| compound | symmetry | system | theory | remark | result |
|---|---|---|---|---|---|
| (11-20) ZnSiSb$_2$ surface | P3m1, #156 | slab thickness = 4.3 Å | PBE | - | mean distance to the nearest neighbour 2.539 Å; distance between the film's outermost nuclei 3.147 Å; shortest distance between two atoms 2.513 Å |
| CuPt-ordered InAs$_{0.5}$Sb$_{0.5}$ | - | As$_\text{Sb}^{0}$, 28-site supercell, all Δμ = 0 relative to the elemental phases | MACE-MPA-0 (machine-learned potential) | - | formation energy -0.29 eV |
| SrSi$_2$ | Fddd, #70 | - | PBE | doubtful | density of states within about 0.4 eV of the Fermi level 0.290 states/eV per atom |
| ordered Ga$_{0.5}$Al$_{1.5}$O$_3$ | R3, #146 | Ga$_\text{Al}^{0}$ (site 1 of 3), 40-site supercell, all Δμ = 0 relative to the elemental phases | PBE | - | formation energy 3.11 eV |
| TiWCP | P-6m2, #187 | V$_\text{C}^{0}$, simulation box of 32 atoms | PBE | - | mean outward shift of the defect site's first shell of neighbours 0.025 Å; largest shift of a host atom 0.080 Å |
| NbW$_2$Mo$_2$ | Fmmm, #69 | - | PBEsol | - | density of states at the Fermi level 0.482 states/eV per atom |
| Ba$_2$ZrSnO$_6$ | Fm-3m, #225 | - | PBEsol | - | volume 14.4 Å³ per atom |
| tetragonal CsHF$_2$ | I4/mcm, #140 | V$_\text{Cs}^{0}$, 32-site supercell, all Δμ = 0 relative to the elemental phases | MACE-MPA-0 (machine-learned potential) | - | formation energy 4.34 eV |
| SrLaCuO4 | I4mm | N substituting for O (next to 1 Cu and 1 La), 25% N | PBEsol | - | density of states within about 0.4 eV of the Fermi level 0.458 states/eV per atom |
| SnPbS2 | P4/mmm | - | LDA | - | shear modulus (Hill average) 33.94 GPa; Young's modulus (Hill average) 87.01 GPa; energy of mixing from PbS and SnS in the Fm-3m structure 7.629 meV/atom; Poisson's ratio (Hill average) 0.282; longitudinal speed of sound in a polycrystal 4.077 km/s; transverse speed of sound in a polycrystal 2.247 km/s |
| SnPb$_2$Si$_3$Ge$_6$ | P31m, #157 | - | MACE-MPA-0+D3(BJ) (machine-learned potential) | - | bulk modulus 59 GPa |
| Cr | - | (001) film, ca. 10 Å thick, outermost chromium exchanged for iron | PBEsol | doubtful | work function 4.46 eV |
| AlGaB2As4 | P-42m | - | PBEsol | - | hole mass (harmonic mean over directions) 0.198 m_e; shear modulus (Hill average) 63.58 GPa; Young's modulus (Hill average) 156.2 GPa; highest zone-centre vibration of the computed cell 606.5 cm⁻¹; Poisson's ratio (Hill average) 0.229; Vickers hardness (empirical estimate) 9.600 GPa |
| AgCuIn2Te4 | I-4 | Ge substituting for In (site 1 of 2), 1 in 8 | PBEsol | doubtful: it includes the strain energy of another functional's geometry | substitution energy 1.05 eV |
| (11-20) ordered Sc$_{0.5}$In$_{0.5}$N surface | P3m1, #156 | slab thickness = 5.3 Å | B3LYP+D3(BJ)-ATM | - | ionization potential 5.13 eV |
| (100) HfTa$_2$O$_6$ surface | I4/mmm, #139 | slab thickness = 5.3 Å | MACE-MPA-0 (machine-learned potential) | - | surface energy 1.06 J/m² |
| NbPS | Immm, #71 | V$_\text{P}^{0}$, 30-site supercell, all Δμ = 0 relative to the elemental phases | PET-OMat-S (machine-learned potential) | - | formation energy 1.44 eV |
| TaGe2 | P6222 | (0001) surface, 9.0 Å film | SevenNet-0 (machine-learned potential) | - | surface energy 1.09 J/m² |
| Ga$_3$AlP$_2$As$_2$ | P3m1, #156 | Ga$_\text{As}^{0}$ (site 2 of 2), 32-site supercell, all Δμ = 0 relative to the elemental phases | MACE-MPA-0 (machine-learned potential) | - | formation energy 1.37 eV |
| GaAl$_5$SbAs$_5$ | Pm, #6 | - | SevenNet-l3i5 (machine-learned potential) | - | volume 24.8 Å³ per atom |
| LiAgTaNbO$_6$ | R3, #146 | - | PBEsol | doubtful | mean electron effective mass 1.50 electron masses |
| YIn3O6 | Pc | - | r2SCAN | - | mean distance from In to its 6 nearest neighbours 2.199 Å; mean distance from Y to its 6 nearest neighbours 2.303 Å |
| MnS | - | (001) film, ca. 12 Å thick, outermost manganese exchanged for nickel | PBEsol | - | net magnetic moment 1.11 μB per atom |
| SrRuO$_3$ | Cmcm, #63 | N$_\text{O}$ (5-fold site), 16.7% N doping | PBEsol | - | lattice constant a 3.167 Å; lattice constant b 10.21 Å; lattice constant c 7.409 Å; mean distance from the doped site to its 2 nearest neighbours 1.881 Å; change in volume per atom 1.267 % |
| AuBr | P4$_2$/ncm, #138 | sheet, 3-layer slab | HSE06 | - | calculated band gap 2.61 eV |
| Ga$_2$Al$_2$SbAs$_3$ | Fmm2, #42 | - | PET-MAD-S 1.6 (machine-learned potential) | - | volume 24.3 Å³ per atom |
| CoAgCuIn | P3m1, #156 | - | PBE | doubtful: it includes the strain energy of another functional's geometry | formation energy 0.21 eV per atom |
| (100) ZrVSi$_2$ surface | Pmn2$_1$, #31 | slab thickness = 5.5 Å | PBE | - | density of states within about 0.2 eV of the Fermi level 0.829 states/eV per atom |
| ullmannite NiSbS | - | S$_\text{Sb}^{0}$, 24-site supercell, all Δμ = 0 relative to the elemental phases | r2SCAN | - | formation energy 0.58 eV |
| V2TaNbO8 | Immm | - | PET-OMat-S (machine-learned potential) | - | volume 11.6 Å³ per atom |
| Y$_2$TaNbO$_8$ | C2, #5 | Nb$_\text{Y}^{0}$ (site 1 of 2), simulation box of 24 atoms | r2SCAN | doubtful | largest spin moment on one atom 1.047 μB |
| Na$_4$HF$_3$ | Pm-3m, #221 | - | PBEsol | - | formation energy -2.09 eV per atom |